Computed values

1. Co3Mn2VGe3 (Amm2): r²SCAN highest magnetic moment on any atom 3.58 Bohr magnetons, saturation magnetization 1.25 T, Fermi-level spin polarization magnitude 5 %, energy by which FM order is favored over the best competing order 92 meV per magnetic atom